Within DFT (PBEsol), a Ru₂AgCu₃(010) slab (space group Amm2, #38) (7.5 Å film) is found to have an electronic DOS in a window of about ±0.2 eV centered on the Fermi energy of 0.912 states/eV per atom. Within DFT (LDA), a (110)-cut slab of Ta₂WCu (about 9 Å thick, with Pt for the outermost Cu) is found to have an electronic DOS in a window of about ±0.2 eV centered on the Fermi energy of 0.779 states/eV per atom. a TaAu₄(110) slab (space group I4/mmm, #139) (8.2 Å film) was studied in MS0, where its electronic DOS in a window of about ±0.2 eV centered on the Fermi energy equals 0.600 states/eV per atom. a CrRu₂(100) slab (space group C2/m, #12) (9.3 Å film) was studied in DFT (PBEsol), where its electronic DOS in a window of about ±0.2 eV centered on the Fermi energy equals 1.168 states/eV per atom. The (100) surface of LaPdZnGe2 (space group I-4m2) (6.3 Å film) was studied in r2SCAN+SOC (remark: doubtful: the cell's symmetry or starting geometry may have kept it from a lower structure), where its electronic DOS in a window of about ±0.2 eV centered on the Fermi energy equals 0.508 states/eV per atom. The (11-20) surface of WSiC2 (space group R3m) (9.3 Å film) was studied in DFT (LDA), where its electronic DOS in a window of about ±0.2 eV centered on the Fermi energy equals 0.402 states/eV per atom. La₄AgAl (space group P4/mmm, #123) was studied in DFT (r2SCAN), where its electronic DOS in a window of about ±0.2 eV centered on the Fermi energy equals 1.119 states/eV per atom. Within rMS-RPBEl, an Ag₄TeSe₅(110) slab (space group I4/m, #87) (18.5 Å film) is found to have an electronic DOS in a window of about ±0.2 eV centered on the Fermi energy of 0.483 states/eV per atom. Within hybrid DFT (HSE06), SrRhZnIn (space group R3m, #160) is found to have an electronic DOS in a window of about ±0.2 eV centered on the Fermi energy of 0.560 states/eV per atom and an average band velocity magnitude at EF of 4.314 10⁵ m/s. Within vdW-DF3-opt2, a Mg₃WN₃(001) slab (space group Cmcm, #63) (6.6 Å film) is found to have an electronic DOS in a window of about ±0.2 eV centered on the Fermi energy of 0.257 states/eV per atom. Within hybrid DFT (HSE06), La₂Ni (space group C2/m, #12) is found to have an electronic DOS in a window of about ±0.2 eV centered on the Fermi energy of 0.924 states/eV per atom. a Ta₂Co(100) slab (space group I4/mcm, #140) (12.1 Å film) was studied in r2SCAN+rVV10, where its electronic DOS in a window of about ±0.2 eV centered on the Fermi energy equals 0.956 states/eV per atom. a HfAu₅(010) slab (space group Cmmm, #65) (12.0 Å film) was studied in r2SCAN+SOC, where its electronic DOS in a window of about ±0.2 eV centered on the Fermi energy equals 0.495 states/eV per atom. a BaZnIn₄(110) slab (space group Cmcm, #63) (9.0 Å film) was studied in DFT (PBEsol) (remark: doubtful), where its electronic DOS in a window of about ±0.2 eV centered on the Fermi energy equals 0.475 states/eV per atom. Within DFT (r2SCAN), a Pd₇Ni₅(100) slab (space group C2/m, #12) (16.3 Å film) is found to have an electronic DOS in a window of about ±0.2 eV centered on the Fermi energy of 0.801 states/eV per atom, a near-EF spin polarization of -63.26 % and a largest local spin magnetic moment μ_spin of 1.148 μ_B. Within rev-vdW-DF2, a CaAuAs(11-20) slab (space group P-6m2, #187) (10.8 Å film) is found to have an electronic DOS in a window of about ±0.2 eV centered on the Fermi energy of 0.310 states/eV per atom. Within DFT (r2SCAN), a WCrB(100) slab (space group Immm, #71) (6.1 Å film) is found to have an electronic DOS in a window of about ±0.2 eV centered on the Fermi energy of 0.755 states/eV per atom. A (001)-cut slab of BaSr (about 10 Å thick, with La for the outermost Ba) was studied in hybrid DFT (HSE06), where its electronic DOS in a window of about ±0.2 eV centered on the Fermi energy equals 0.874 states/eV per atom. Within DFT (PBEsol), Ag₃Te₂ (space group P-42₁m, #113) is found to have an electronic DOS in a window of about ±0.2 eV centered on the Fermi energy of 0.723 states/eV per atom. The (11-20) surface of Sr2P (space group R-3m) (6.7 Å film) was studied in hybrid DFT (HSE06), where its electronic DOS in a window of about ±0.2 eV centered on the Fermi energy equals 0.525 states/eV per atom. Within DFT (PBEsol), a Mg₅In₂Sn₂(001) slab (space group C2/m, #12) (18.5 Å film) is found to have an electronic DOS in a window of about ±0.2 eV centered on the Fermi energy of 0.380 states/eV per atom. Within hybrid DFT (HSE06), the (11-20) surface of Sc3HfC2S2 (space group P3m1) (6.8 Å film) is found to have an electronic DOS in a window of about ±0.2 eV centered on the Fermi energy of 0.217 states/eV per atom. Within DFT (r2SCAN), a (110)-cut slab of Ca₂Pd₂In₃ (about 8 Å thick (on the ordered crystal's own axes), with Ba for the outermost Ca) (remark: doubtful) is found to have an electronic DOS in a window of about ±0.2 eV centered on the Fermi energy of 0.488 states/eV per atom. Mn₂CoZn (space group F-43m, #216) was studied in DFT (r2SCAN), where its electronic DOS in a window of about ±0.2 eV centered on the Fermi energy equals 0.800 states/eV per atom, its average band velocity magnitude at EF equals 1.776 10⁵ m/s, its near-EF spin polarization equals -27.95 % and its largest local spin magnetic moment μ_spin equals 3.426 μ_B. Within DFT (PBEsol), an Ir₃Ni(11-20) slab (space group P-6m2, #187) (4.0 Å film) is found to have an electronic DOS in a window of about ±0.2 eV centered on the Fermi energy of 1.882 states/eV per atom. Within r2SCAN+SOC, a Sc₂Pt₄AlSi(010) slab (space group Amm2, #38) (8.8 Å film) is found to have an electronic DOS in a window of about ±0.2 eV centered on the Fermi energy of 0.404 states/eV per atom. Within vdW-DF3-opt2, a RhNi₂Zn₃(101) slab (space group P4/mmm, #123) (11.0 Å film) is found to have an electronic DOS in a window of about ±0.2 eV centered on the Fermi energy of 0.515 states/eV per atom. Within hybrid DFT (HSE06), a Pd₅Au₂Sb(100) slab (space group I4/mmm, #139) (6.1 Å film) is found to have an electronic DOS in a window of about ±0.2 eV centered on the Fermi energy of 0.317 states/eV per atom. a LaIr₂GeSi(100) slab (space group I4mm, #107) (12.4 Å film) was studied in DFT (PBEsol), where its electronic DOS in a window of about ±0.2 eV centered on the Fermi energy equals 0.466 states/eV per atom. Ir₃Al₄ (space group R-3m, #166) was studied in mBEEF, where its electronic DOS in a window of about ±0.2 eV centered on the Fermi energy equals 0.421 states/eV per atom. MoCo₃Al₂ (space group P4/mmm, #123) was studied in DFT (r2SCAN), where its electronic DOS in a window of about ±0.2 eV centered on the Fermi energy equals 0.433 states/eV per atom. Within DFT (PBEsol), the (010) surface of Nb3Mo2Ru (space group Cmmm) (13.5 Å film) (remark: doubtful) is found to have an electronic DOS in a window of about ±0.2 eV centered on the Fermi energy of 0.722 states/eV per atom.